First-principles data

Calculations on CrWCN [Pmm2] with PBEsol yield a DOS within ~0.4 eV of EF of 0.376 states/eV per atom, a polycrystalline shear modulus in the Voigt-Reuss-Hill approximation of 260.0 GPa, a Young's modulus E in the Hill approximation of 636.5 GPa and a Poisson's ratio (Hill) of 0.224.
Calculations on PdPtSi2 [Pmc21] with PBE yield a DOS within ~0.4 eV of EF of 0.257 states/eV per atom.
Calculations on the neutral H_i defect in hexagonal LiHg3 [#194] (24-atom simulation cell, +1.2% equibiaxial strain parallel to (0001)) with r2SCAN yield a DOS within ~0.4 eV of EF of 0.278 states/eV per atom.
With WC, we obtain for cubic ordered Zr0.25Ti0.75N [#221] a DOS within ~0.4 eV of EF of 0.402 states/eV per atom.
Calculations on the As_Si defect in rhombohedral Ba3Al3SiGe2 [#155] (substitution level 1/4) with rev-vdW-DF2 yield a DOS within ~0.4 eV of EF of 0.480 states/eV per atom.
With LDA, we obtain for cubic Ru3RhAl4 [#229] a DOS within ~0.4 eV of EF of 0.630 states/eV per atom.
Calculations on PbTiSe3 [R3m] with r2SCAN+rVV10 yield a DOS within ~0.4 eV of EF of 0.391 states/eV per atom.
With PBE, we obtain for W substituting for Ta in TaNbN2 [P-6m2] (1 in 8) a DOS within ~0.4 eV of EF of 0.085 states/eV per atom.
Calculations on orthorhombic ordered TiSe0.5S0.5 [#25] (+1.2% biaxial strain in the (010) plane ({11-20} of the parent hexagonal lattice)) with PBE yield a DOS within ~0.4 eV of EF of 0.343 states/eV per atom.
With LDA, we obtain for cubic indium [#225] a DOS within ~0.4 eV of EF of 0.433 states/eV per atom.
With PBEsol, we obtain for a neutral Si-on-Mn antisite in B20 MnSi [P213] (32-atom cell) a DOS within ~0.4 eV of EF of 0.730 states/eV per atom, a spin polarization P close to the Fermi level of -23.01 %, a total magnetic moment per cell of 12.5 μB and a largest atomic spin magnetic moment of 0.916 μB.
Calculations on the Li_Cd defect in D019 Mg0.25Cd0.75 [#194] (substitution level 1/18) with PBEsol (remark: doubtful) yield a DOS within ~0.4 eV of EF of 0.281 states/eV per atom.